First-principles data

Calculations on a Mn-on-vanadium substitution (site 1 of 3) in Ti5V3Al2N6 (#156) (16.7% Mn substitution) with r2SCAN (remark: doubtful: the cells may be in different spin or electronic states, so their differences needn't come from the stated change) yield a lattice constant c of 23.12 Å, a mean distance from the doped site to its 6 nearest neighbours of 2.177 Å and a change in volume per atom of 1.111 %.